First-principles data

- SrNi2As2 [P4/nmm], on the lattice of SrPt2As2: PBEsol ⟨dNN⟩ 2.655 Å, average distance from the Ni site to the atoms in its nearest-neighbour shell 2.515 Å
- Lu3InN [No. 221], on the lattice of Pr3InN: PBEsol ⟨dNN⟩ 2.627 Å, average distance from the Lu site to its 2 nearest neighbors 2.426 Å
- Ta2MoCo9 [No. 160], +1.6% biaxial strain in the (0001) plane, other dimensions held: PBEsol ⟨dNN⟩ 2.473 Å, smallest first-neighbour distance of cobalt 2.415 Å, distance from cobalt to the furthest atom in its first coordination sphere 2.733 Å
- InGaAsBi [No. 160], on the lattice of InGaAsSb: PBEsol ⟨dNN⟩ 2.532 Å, average distance from the Bi site to its 4 nearest neighbors 2.709 Å
- LaGdO2S [No. 156], +3% uniaxial strain along [11-20], other dimensions held: PBE ⟨dNN⟩ 2.467 Å, smallest first-neighbour distance of lanthanum 2.408 Å, distance from lanthanum to the furthest atom in its first coordination sphere 2.428 Å
- Sc4NOCl4, atomically thin sheet: PBEsol ⟨dNN⟩ 2.351 Å, vertical height h between the lowest and highest atoms 5.688 Å, unit cell dimension a 3.327 Å, unit-cell edge length b 5.762 Å, average distance from the N site to its 6 nearest neighbors 2.222 Å
- Pb3Hg3S2Se4 [P4mm], on the lattice of Pb3Cd3S2Se4: r²SCAN ⟨dNN⟩ 2.801 Å, average distance from the Hg site to its 6 nearest neighbors 2.915 Å
- NbCoTe2, atomically thin sheet, -2% biaxial strain in its plane: PBEsol ⟨dNN⟩ 2.496 Å, vertical height h between the lowest and highest atoms 4.739 Å, smallest first-neighbour distance of cobalt 2.439 Å, distance from cobalt to the furthest atom in its first coordination sphere 2.794 Å
- HfSi2O6 [No. 21], +3.6% shear strain between [100] and [010]: LDA ⟨dNN⟩ 1.647 Å, smallest first-neighbour distance of hafnium 1.911 Å, distance from hafnium to the furthest atom in its first coordination sphere 1.924 Å
- PdPtAsI, atomically thin sheet, +2% biaxial strain in its plane: PBEsol ⟨dNN⟩ 2.563 Å, vertical height h between the lowest and highest atoms 3.439 Å, smallest first-neighbour distance of arsenic 2.405 Å, distance from arsenic to the furthest atom in its first coordination sphere 2.405 Å
- Y2Sc2GaN5 [No. 160], on the lattice of Y2Sc2InN5: PBEsol ⟨dNN⟩ 2.308 Å, average distance from the Ga site to its 6 nearest neighbors 2.256 Å
- LaSi2NbO8 [No. 119], +2.4% biaxial strain in the (100) plane, other dimensions held: PBEsol ⟨dNN⟩ 1.761 Å, smallest first-neighbour distance of silicon 1.654 Å, distance from silicon to the furthest atom in its first coordination sphere 1.682 Å
- Ga3Al2As4Sb [No. 160], +2.4% biaxial strain in the (0001) plane, other dimensions held: PBEsol ⟨dNN⟩ 2.494 Å, smallest first-neighbour distance of aluminum 2.486 Å, distance from aluminum to the furthest atom in its first coordination sphere 2.685 Å
- Mg2HgZnO4 [No. 123], +1.5% biaxial strain in the (100) plane, other dimensions held: r²SCAN ⟨dNN⟩ 2.240 Å, smallest first-neighbour distance of magnesium 2.240 Å, distance from magnesium to the furthest atom in its first coordination sphere 2.274 Å
- BaSrTi2O6 [P4/mmm], +3.6% biaxial strain in the (110) plane, other dimensions held: PBEsol ⟨dNN⟩ 2.169 Å, smallest first-neighbour distance of barium 2.839 Å, distance from barium to the furthest atom in its first coordination sphere 2.882 Å
- aurous bromide [No. 138], +2.4% biaxial strain in the (001) plane, other dimensions held: PBE+D3(BJ) ⟨dNN⟩ 2.477 Å, smallest first-neighbour distance of bromine 2.477 Å, distance from bromine to the furthest atom in its first coordination sphere 2.477 Å
- YNb [Cm], -3% uniaxial strain along [100], other dimensions held: PBE ⟨dNN⟩ 2.872 Å, smallest first-neighbour distance of niobium 2.604 Å, distance from niobium to the furthest atom in its first coordination sphere 3.336 Å
- MoReS2Te2 [No. 44], +2.4% biaxial strain in the (001) plane, other dimensions held: r²SCAN ⟨dNN⟩ 2.507 Å, smallest first-neighbour distance of rhenium 2.345 Å, distance from rhenium to the furthest atom in its first coordination sphere 2.354 Å
- L11 PdPt, +1.5% shear strain between [11-20] and [0001]: LDA ⟨dNN⟩ 2.723 Å, smallest first-neighbour distance of palladium 2.723 Å, distance from palladium to the furthest atom in its first coordination sphere 2.757 Å
- Cd4P6ICl [No. 5], +1.6% biaxial strain in the (010) plane, other dimensions held: r²SCAN ⟨dNN⟩ 2.448 Å, smallest first-neighbour distance of phosphorus 2.195 Å, distance from phosphorus to the furthest atom in its first coordination sphere 2.209 Å
- CoPdNi2 [No. 119], on the lattice of PtPdNi2: PBEsol ⟨dNN⟩ 2.599 Å, average distance from the Co site to its 12 nearest neighbors 2.621 Å
- Pb2ZrHfO6 [No. 8], on the lattice of Pb2ZrTiO6: PBE ⟨dNN⟩ 2.092 Å, average distance from the Hf site to its 4 nearest neighbors 2.017 Å
- Na4Cl3Br [No. 139], +1.5% biaxial strain in the (100) plane, other dimensions held: PBE ⟨dNN⟩ 2.870 Å, smallest first-neighbour distance of chlorine 2.835 Å, distance from chlorine to the furthest atom in its first coordination sphere 2.936 Å
- silver tetrafluoroaurate [No. 140]: PBE (remark: doubtful) ⟨dNN⟩ 2.077 Å